Calculated properties

At the PBEsol level, the band of the antisymmetric Si-H stretch of SiH3 bonded to Si (2 modes per cell) at the reacting site after the step SiH4(g) → SiH3* + H* (at two neighbouring top atoms (bare Si and bare Si)) on H-terminated Si(111) (apart from the reaction site) (1.2 nm² cell) (remark: the product may have lower forms) shows an average length of the bonds undergoing the stretching vibration of 1.499 angstrom.
According to r2SCAN+rVV10, the band of the antisymmetric C-H stretch of CH3 bonded to C (the higher in wavenumber of 2 such; 2 modes per cell) at the reacting site after the step O-H* + Hf(MeCp)2Me(OMe) → O-Hf(MeCp)2(OMe)* + CH4 on low-cristobalite SiO₂(101) (single-silanol coverage: 4.9 nm⁻²) (1.6 nm² cell) (remark: the product may have lower forms) has an average length of the bonds undergoing the stretching vibration of 1.091 angstrom and an interatomic force constant along the bond axis, from the Cartesian Hessian of 30.6 eV/Å².